The reaction HfCl4 → HfCl3* + Cl* at a full inhibitor layer of trichloro(propyl)silane (bound by Si(nPr)Cl3 → SiC3H7Cl* + 2 Cl*; 1.3 per nm²) on Ru (0001), bare (cell footprint 1.57 nm², gas pressure set to 10 Pa) was studied in transition-state theory on rev-vdW-DF2//r2SCAN+rVV10 (remark: not checked against measurements; a higher saddle may lie on the way; the inhibitors move aside, over an unknown barrier; the product can fall back, so it assumes a further step that takes 1 s; with estimated vibrations), where its log10 of the net rate per site in s⁻¹, ignoring competing reactions (150 °C) equals 4.1, its log10 of the net rate per site in s⁻¹, ignoring competing reactions (250 °C) equals 3.8 and its log10 of the net rate per site in s⁻¹, ignoring competing reactions (350 °C) equals 3.5. the reaction SiF2CH3* → CH3* + SiF2* on Si-terminated tetragonal MoSi2(112) was studied in harmonic transition-state theory on r2SCAN+rVV10//rev-vdW-DF2 (remark: the same calculation in rev-vdW-DF2 missed its lab check on barriers; only an estimate, as no saddle converged), where its log10 of the forward rate constant in s⁻¹ (200 °C) equals 3.9, its log10 of the forward rate constant in s⁻¹ (300 °C) equals 5.3, its log10 of the forward rate constant in s⁻¹ (400 °C) equals 6.3 and its log10 of the backward rate constant in s⁻¹ (300 °C, per site at unit coverages) equals 4.3. Within B2GP-PLYP-D3(BJ)//ωB97X-D3(BJ), gaseous Si(CF3)2 (name: bis(trifluoromethyl)silicon) is found to have an adiabatic electron affinity of 2.37 eV. the dissociative attachment of a free electron to GaH2Cl (gas phase, products GaH2⁻ and Cl) was studied in PBE0-D3(BJ)//ωB97X-D3(BJ) (remark: not checked against measurements), where its thermochemical threshold energy at 0 K equals 3.39 eV. Substitutional chlorine on the silicon site in FeSi-type RuSi in P2_13, No. 198 was studied in r2SCAN with HSE06 band edges (remark: an unsure finite-size correction; a level near a band edge may be too shallow; spin-orbit coupling matters here, and is left out; this method missed its lab check), where its transition level above valence band (+1/0) equals 0.67 eV and its transition level below conduction band (+1/0) equals 0.07 eV. Within HSE06 (partly with r2SCAN force constants) + T-matrix and Boltzmann transport, substitutional chromium on the carbon site in 4H-SiC (4H, C(k) site, q = +1, 3 unpaired electrons, off-center Cr resembling an interstitial-vacancy pair, phonon-carrier scattering neglected, defect concentration 1×10²⁰ cm⁻³) (remark: the same calculation in r2SCAN missed its lab check on dopants that give free carriers; the defect's scattering is probably a little low; leaves out scattering by the defect's spin or reorientation; from a small supercell, whose images affect the defect strongly) is found to have a mean phonon-defect scattering rate (2 THz) of 0.67 ns⁻¹, a mean phonon-defect scattering rate (3 THz) of 5.7 ns⁻¹, a mean phonon-defect scattering rate (4 THz) of 86 ns⁻¹, a mean phonon-defect scattering rate (6 THz) of 150 ns⁻¹, a mean phonon-defect scattering rate (8 THz) of 230 ns⁻¹ and a mean phonon-defect scattering rate (12 THz) of 170 ns⁻¹. Pca2₁ Hf0.5Zr0.5O2 with 3.12% Sr on cation sites, compensated by vacancies on 1.56% of O sites ((001) film, equibiaxial strain -1%, one SQS realization, cell contents Zr16Hf15SrO63) was studied in HSE06 on r2SCAN+rVV10 geometries (remark: not checked against measurements), where its calculated band gap (counting any defect levels) equals 5.23 eV. Within HSE06-D3(BJ)//r2SCAN+rVV10, the reaction Hf* + F* + HCl(g) → HfCl* + HF(g) at a top Hf atom (originally bonded to 5 F and 1 O) on a-HfO2 with an areal fluorine density of 6.7×10¹⁴ cm⁻² (1.19 nm^2 surface supercell) (remark: not checked against measurements; one patch of a glass that a learned potential made; the surface is metastable, as it has a lower form) is found to have a reaction energy of the ligand's uptake of 0.05 eV.